First-principles data

With r2SCAN, we obtain for MnCoRh6 (P4/mmm) (on the lattice of MnCoPt6) a DOS within ~0.2 eV of EF of 1.179 states/eV per atom, an electron spin polarization in an energy window around EF of -7.01 % and a maximum local spin moment of 4.008 Bohr magnetons.

With PBEsol, we obtain for InSc₂BN₄ (Cm, monoclinic) an E_form of -0.9 eV/atom.

With r2SCAN, we obtain for Ta₅SbAs₃ (Cm, monoclinic) ((001)-plane biaxial strain: +2%) a DOS within ~0.2 eV of EF of 0.346 states/eV per atom.

Calculations on B32 NaIn with PBEsol (remark: doubtful: it includes the strain energy of another functional's geometry) yield a total energy with respect to the C2/m structure of -77.37 meV atom⁻¹.

With SevenNet-0 (machine-learned potential), we obtain for Sn₂TiBiO₆ (Fm3̄m, cubic) an E_form of -1.5 eV/atom.

With r2SCAN+rVV10, we obtain for ReSSe (P6̄m2, hexagonal) (remark: doubtful: it includes the strain energy of another functional's geometry) an E_form of -0.2 eV/atom.

Calculations on Ba₂Ta₂O₇ (Fd3̄m, cubic) with PBE (remark: without LO-TO splitting) yield a highest-frequency Γ mode without LO–TO splitting of 774 cm^-1.

Calculations on an atomically thin sheet of NbSSe with PBE yield a mean NN distance of 2.526 Å, a thickness t measured between outermost atomic centres of 3.200 Å, an a of 3.435 Å and an avg. NN distance at the Nb site (6 neighbors) of 2.549 Å.